Simulation summary

BiIn₇Mg₄ (space group C2/m) was studied in DFT (r2SCAN), where its plasma frequency ω_p equals 6.18 eV, its v_F,rms equals 10.1 ×10⁵ m/s, its figure of merit ρ_0λ equals 13.5 ×10⁻¹⁶ Ω m², its minimum plasma energy ħω_p equals 5.34 eV, its maximum plasma frequency equals 6.68 eV and its ρλ product along the best axis equals 11.8 ×10⁻¹⁶ Ω m².

Within DFT (r2SCAN), LaZnGa2 (space group Cmcm) is found to have a plasma frequency ω_p of 4.24 eV, a v_F,rms of 6.19 ×10⁵ m/s, a figure of merit ρ_0λ of 18.2 ×10⁻¹⁶ Ω m², a minimum plasma energy ħω_p of 3.55 eV, a maximum plasma frequency of 4.65 eV and a ρλ product along the best axis of 14.3 ×10⁻¹⁶ Ω m².

Within DFT (r2SCAN), Ti2PdAu2 (space group C2/m) is found to have a plasma frequency ω_p of 2.48 eV, a v_F,rms of 2.81 ×10⁵ m/s, a figure of merit ρ_0λ of 25.7 ×10⁻¹⁶ Ω m², a minimum plasma energy ħω_p of 1.96 eV, a maximum plasma frequency of 3.21 eV and a ρλ product along the best axis of 17.6 ×10⁻¹⁶ Ω m².

AgPtSr₃ (space group Cmmm) was studied in DFT (r2SCAN), where its plasma frequency ω_p equals 1.86 eV, its v_F,rms equals 4.31 ×10⁵ m/s, its figure of merit ρ_0λ equals 64.4 ×10⁻¹⁶ Ω m², its minimum plasma energy ħω_p equals 1.66 eV, its maximum plasma frequency equals 2.00 eV and its ρλ product along the best axis equals 56.7 ×10⁻¹⁶ Ω m².